Calculations on an atomically thin sheet of ordered Sn0.5Ge0.5O (uniaxially strained by +1.2% along a shortest lattice vector) with DFT (r2SCAN) yield an electron affinity of 2.43 eV.